| crystal | symmetry | system | theory | remark | result |
|---|---|---|---|---|---|
| MgRuGa | - | (110) surface slab, about 14 Å thick, with aluminum in place of the outermost gallium | HSE06 | - | computed band-gap energy 0.0 eV |
| perovskite InCrO₃ (100) | - | 8.0 Å thick | HISS | not the ground state | ionization potential (IP) 7.1 eV |
| tetragonal CsCaP | P4/nmm | neutral Pᵢ defect, 48-atom supercell, elemental reference states | AM05 | doubtful: it includes the strain energy of another functional's geometry | formation enthalpy 0.7 eV |
| cubic Gd₃Cu₃Sb₄ | I-43d | - | HSE06 | - | computed largest energy gap near the Fermi level 0.420 eV; computed energy gap between occupied and unoccupied states 0.420 eV; largest local magnetic moment (spin contribution) 7.071 μB |
| orthorhombic Sc₁₂Ga₂AlZn | Imm2 | - | PBEsol | - | formation energy from the elements -0.3 eV per atom |
| trigonal HfZr₂S₆ | P-3m1 | - | r2SCAN | - | unit-cell edge length a 4.703 angstrom; lattice constant c 9.142 angstrom |
| orthorhombic ordered TiW₀.₅Mo₀.₅S₄ | Pmm2 | neutral V_S defect (next to 2 Ti and 1 W), 24-atom simulation cell | LDA | - | density of states within about 0.4 eV of the Fermi energy 0.476 states/eV per atom |
| TaNb2Mn3 | P4/mmm | neutral Mn vacancy (next to 4 Nb and 4 Ta), 24-atom cell, from the pure elements | MS1 | doubtful: it includes the strain energy of another functional's geometry | formation enthalpy 2.4 eV |